Calculated properties

Crystal, Symmetry, System, expt., Theory, Remark, Result
AgHgPd2Te2, P4mm, -, -, r²SCAN+rVV10, -, shear modulus 18 GPa; Young's modulus E 51 GPa
rhombohedral lanthanum cobaltite, -, -, "LaCoO3 (phase not stated): saturation moment per atom = 0.12 μB (10 K, tensile-strained epitaxial film on LSAT(110), magnetization curve)", r²SCAN+U, -, net spin moment 0.00 μB per atom
SrIrF7, C2/m, -, -, r2SCAN, -, heat of formation -2.53 eV/atom
BaVHO2, P4/mmm, -, -, r²SCAN+U+rVV10, -, volume per atom 12.4 Å³/atom
Na5PuO6, C2/m, -, -, r2SCAN, -, heat of formation -2.17 eV/atom
OsSi2P4, Cmc21, -, -, HSE06, -, computed lowest direct bandgap 1.77 eV
Mn4PdPt, P4/mmm, -, -, r2SCAN, -, largest site-resolved magnetic moment 3.95 Bohr magnetons; magnetisation μ_0M 0.00 T; spin polarization ratio at the Fermi energy (absolute value) 0.0 %; energy gain of the FM state over the most stable alternative spin configuration -294.5 meV per magnetic atom
PdICl, Pc, -, -, r²SCAN+rVV10, -, volume per atom 26.9 Å³/atom
P2O2F4, P21/m, -, -, r²SCAN+rVV10, -, volume per atom 14.7 Å³/atom
Li2FeC, P6/mmm, -, -, r2SCAN, -, heat of formation 0.27 eV/atom
TbMn6GaGe5, P-6m2, -, -, r2SCAN, -, heat of formation -0.29 eV/atom
SrMg2Si2O7, Cmcm, -, -, HSE06, -, volume per atom 13.5 Å³/atom
Zn2B2O5, C2, -, -, HSE06, -, computed VBM–CBM gap 5.26 eV
Y(AsF6)F2, P2/m, -, -, PBE, -, volume per atom 20.4 Å³/atom
Mn3Ir, P63/mmc, -, "Mn3Ir (L12 (AuCu3 type), Pm-3m): band gap = 0 eV (metallic, no gap)", r2SCAN, -, computed VBM–CBM gap 0.00 eV
LuFeO3, R3c, -, -, a study of an altermagnet's splitting in HSE06 (with r²SCAN's k-mesh correction), from a coarse k-mesh, average altermagnetic splitting ⟨ΔE⟩ from HSE06 0.033 eV
Nb2O3 (niobium(III) oxide), R-3, -, -, r2SCAN, -, crystal density 5.69 g/cm^3; E_hull (compound itself excluded from the hull) -24 meV atom⁻¹; atomisation energy per atom 6.86 eV/atom
LiNi2F6, P312, -, -, r²SCAN+U, -, crystal density 4.07 g/cm^3
CoMn2F6, P2/m, -, -, r²SCAN+U, the magnetic order is undecided, largest site-resolved magnetic moment 4.26 Bohr magnetons; magnetisation μ_0M 1.02 T; energy gain of the FM state over the most stable alternative spin configuration -11 meV per magnetic atom
KAuO2, Immm, "ion: K, by: vacancy, directions: 1", -, "r²SCAN+rVV10 (on a learned potential's structures, which DFT didn't relax again where its forces were small, with any size correction from that potential's own relaxations)", -, migration energy for vacancy-mediated K diffusion along the most favorable pathway 0.30 eV
Cs2CaICl3, Cmcm, -, -, r²SCAN+rVV10, -, heat of formation -2.41 eV/atom
TiTaC2, P63/mmc, -, -, r2SCAN, -, heat of formation -0.80 eV/atom
BiCdO2I, Amm2, -, -, r²SCAN+rVV10, -, crystal density 7.43 g/cm^3; atomisation energy per atom 3.39 eV/atom
LiHB2O4, P21, -, -, HSE06, -, computed VBM–CBM gap 8.98 eV